First-principles data

formula  space group  system  method  remark  result
Cd5SSe4  Imm2  (100) surface, 6.5 Å film  DFT (PBE)  -  calculated smallest direct gap 1.510 eV
LaYO3(11-20) slab  P-3m1  5.7 Å film  DFT (PBEsol)  -  ionization potential 3.87 eV
Co2PtPdSi4  Pm  -  DFT (PBEsol)  -  density of states within about 0.4 eV of the Fermi level 0.275 states/eV per atom
MoReS2Te2  Imm2  N_S center (next to 1 Mo and 2 Re), 25% N  DFT (PBEsol)  doubtful: the average over energy may be far from the value at the Fermi level itself, and can even change the other way  density of states within about 0.4 eV of the Fermi level 0.471 states/eV per atom
elpasolite Cs2LiLuCl6  -  -  HSE06@PBE  -  calculated widest gap near the Fermi level 6.857 eV; calculated gap between filled and empty levels 6.857 eV
SnPbO2  -  sheet  r2SCAN+rVV10  -  calculated band gap 2.94 eV
Mg2SnS3(010) slab  Immm  11.0 Å film  r2SCAN meta-GGA  -  ionization potential 4.60 eV
Be6ZnCdO8  Imm2  -  MACE-MPA-0+D3(BJ) (machine-learned potential)  -  formation energy -2.31 eV per atom
ZrSiC2(11-20) slab  R3m  9.9 Å film  r2SCAN meta-GGA  -  electron affinity 2.67 eV
ZrGeO4  I41/a  (001) surface, 10.5 Å film  vdW-DF-cx  -  ionization potential 7.38 eV
PtPdSi2  Pmc21  As substituting for Si (next to 4 Pd, 2 Pt and 2 Si), under +2.4% of biaxial strain in the (010) plane (on the ordered crystal's own axes), 12.5% As  DFT (PBEsol)  -  density of states within about 0.4 eV of the Fermi level 0.296 states/eV per atom
CsLiAu2S2  C2/m  -  DFT (PBE)  doubtful: the cell and its end members may not have kept one structure  energy of mixing from CsLi3S2 and CsAu3S2 in the P-3m1 structure -80.75 meV/atom
TlIn2P3  P3m1  (11-20) surface, 8.4 Å film  HSEsol  -  calculated smallest direct gap 1.571 eV
anti-rutile Ti2N  -  v_Ti^{×} center, 24-atom cell  DFT (PBE)  -  density of states within about 0.4 eV of the Fermi level 0.629 states/eV per atom
Mo3Ru3Co  R3m  -  DFT (PBEsol)  -  net magnetic moment 0.11 μB per atom
CdInAlO4  R3m  -  MACE-MPA-0 (machine-learned potential)  -  shear modulus (Hill average) 42.13 GPa; Young's modulus (Hill average) 115.2 GPa; elastic constant C11 198.5 GPa; elastic constant C12 103.5 GPa; elastic constant C13 107.8 GPa; elastic constant C33 273.0 GPa